First-principles data

According to r2SCAN, Si at the Σ13 (431)[-111] symmetric tilt grain boundary in bcc W (areal solute density 1/1.02 nm⁻²) (remark: not checked against measurements) has a surface binding energy of the solute relative to a substitutional site in bulk W, negative for binding, at the most stable site on either fracture surface of -2.26 eV.